Computed values

formula	space group	method	result	observed
paraelectric SbSI	-	rev-vdW-DF2	ρ 5.20 g/cm³; decomposition energy (negative if stable) -33 meV/atom	density 5.33 g/cm³ (308 K, X-ray)
Au1 K1 Po2	P4/mbm, #127	r²SCAN+rVV10	ρ 7.87 g/cm³; decomposition energy (negative if stable) 43 meV/atom; cohesion energy 2.84 eV per atom	-
Ca3 O12 Sc2 Ti3	R3, #146	r2SCAN	ρ 3.79 g/cm³; decomposition energy (negative if stable) 88 meV/atom; cohesion energy 6.58 eV per atom	-
Au2 Sc1 Si2 Y1	P-6m2, #187	r2SCAN	ρ 8.55 g/cm³; cohesion energy 4.92 eV per atom; total density of states (TDOS) at EF 0.194 per eV per atom	-
Bi1 Ca1	P63/mmc, #194	PBEsol	ρ 6.13 g/cm³; total density of states (TDOS) at EF 0.27 per eV per atom	-
Br5 Ga1 Sn2	Pbcn, #60	r²SCAN+rVV10	ρ 4.92 g/cm³; decomposition energy (negative if stable) 42 meV/atom; cohesion energy 2.91 eV per atom	-
Ba1 Ga2 O4	Ama2, #40	r2SCAN	ρ 5.12 g/cm³; decomposition energy (negative if stable) 11 meV/atom; cohesion energy 5.17 eV per atom	-
Cu1 Te1 Tl1	P213, #198	r²SCAN+rVV10	ρ 8.07 g/cm³; cohesion energy 3.14 eV per atom	-
BaPtBi	P213	r²SCAN+rVV10	ρ 9.44 g/cm³; decomposition energy (negative if stable) 67 meV/atom; cohesion energy 4.44 eV per atom; total density of states (TDOS) at EF 0.24 per eV per atom	-
Bi1 Mn1 Rb1	P4/nmm, #129	r²SCAN+rVV10	ρ 5.88 g/cm³; decomposition energy (negative if stable) -56 meV/atom; cohesion energy 2.66 eV per atom	-
Au1 Sr1 Zn1	Pnma, #62	r²SCAN+rVV10	ρ 8.39 g/cm³; decomposition energy (negative if stable) -3 meV/atom; cohesion energy 3.06 eV per atom; total density of states (TDOS) at EF 0.59 per eV per atom	-
Ir1 Rh4 Sc1	C2/m, #12	r2SCAN	ρ 12.41 g/cm³; decomposition energy (negative if stable) 15 meV/atom; cohesion energy 5.95 eV per atom; total density of states (TDOS) at EF 0.77 per eV per atom	-
alpha-AgVO3	-	r2SCAN	ρ 4.76 g/cm³; decomposition energy (negative if stable) 5 meV/atom; cohesion energy 5.06 eV per atom	AgVO3 (orthorhombic): density 5200 kg/m³
H1 Na1	F-43m, #216	r²SCAN+rVV10	ρ 1.15 g/cm³; decomposition energy (negative if stable) 77 meV/atom; cohesion energy 1.96 eV per atom	H1 Na1 (Fm-3m): cohesive energy 91.8 kcal/mol (298 K); H1 Na1 (rock-salt, Fm-3m): density 1.36 g/cm³
TlInCl2	C2/m	vdW-DF-cx	ρ 5.63 g/cm³	-
2H-NbS2	-	PBEsol	ρ 4.70 g/cm³; total density of states (TDOS) at EF 0.88 per eV per atom	density 4.41 g/cm³ (hexagonal)
KAgBr2	R-3m	r2SCAN	ρ 4.35 g/cm³; decomposition energy (negative if stable) 33 meV/atom	-
K7NaSe3	P63mc	r²SCAN+rVV10	ρ 2.25 g/cm³; decomposition energy (negative if stable) 118 meV/atom; cohesion energy 2.37 eV per atom	-
cubic NaTaO3	Pm-3m	r²SCAN+rVV10	ρ 6.85 g/cm³; decomposition energy (negative if stable) 30 meV/atom; cohesion energy 6.51 eV per atom	NaTaO3 (Pnma): density 7.127 g/cm³ (single crystal)
C4 Li3 Sc1	Immm, #71	r2SCAN	ρ 1.99 g/cm³; cohesion energy 4.85 eV per atom; total density of states (TDOS) at EF 0.364 per eV per atom	-
Al1 Cl1 La2	I41/amd, #141	r²SCAN+rVV10	ρ 4.89 g/cm³; cohesion energy 4.53 eV per atom; total density of states (TDOS) at EF 0.585 per eV per atom	-
Bi2 Co1 Ir1 Zr2	I-42d, #122	r²SCAN+rVV10	ρ 11.30 g/cm³; decomposition energy (negative if stable) 16 meV/atom; cohesion energy 5.53 eV per atom	-
Li2 Sn3	P4/mbm, #127	r2SCAN	ρ 5.47 g/cm³; cohesion energy 2.78 eV per atom; total density of states (TDOS) at EF 0.322 per eV per atom	-
Cd1 Cs3 I5	I4/mcm, #140	r²SCAN+rVV10	ρ 4.51 g/cm³; decomposition energy (negative if stable) -2 meV/atom; cohesion energy 2.67 eV per atom	-
Os1 Ta2 Tc2 Zr1	P3m1, #156	r2SCAN	ρ 14.14 g/cm³; decomposition energy (negative if stable) 28 meV/atom; cohesion energy 7.61 eV per atom; total density of states (TDOS) at EF 0.21 per eV per atom	-
Br5 In4 Rb1	P4/mmm, #123	r²SCAN+rVV10	ρ 5.07 g/cm³; decomposition energy (negative if stable) 49 meV/atom; cohesion energy 2.83 eV per atom	-
Ba1 H1 O3 Sc1	Pmc21, #26	r2SCAN	ρ 5.06 g/cm³; decomposition energy (negative if stable) 61 meV/atom; cohesion energy 5.67 eV per atom	-
Ag1 Br6 Li5	P3m1, #156	r²SCAN+rVV10	ρ 3.40 g/cm³; decomposition energy (negative if stable) 27 meV/atom; cohesion energy 3.17 eV per atom	-
C2 Mg1 W1	R-3m, #166	r2SCAN	ρ 8.89 g/cm³; cohesion energy 5.99 eV per atom; total density of states (TDOS) at EF 0.187 per eV per atom	-
Mo2 Ti3 Zn1	P-3m1, #164	r2SCAN	ρ 7.16 g/cm³; decomposition energy (negative if stable) 47 meV/atom; cohesion energy 4.60 eV per atom; total density of states (TDOS) at EF 0.84 per eV per atom	-
H1 Sn1 Zr3	Pm-3m, #221	PBE	ρ 7.23 g/cm³; decomposition energy (negative if stable) 21 meV/atom; cohesion energy 5.26 eV per atom; total density of states (TDOS) at EF 1.34 per eV per atom	-
Ac1 Ge1 Na1 S4	P21, #4	r2SCAN	ρ 3.81 g/cm³; decomposition energy (negative if stable) 18 meV/atom; cohesion energy 4.34 eV per atom	-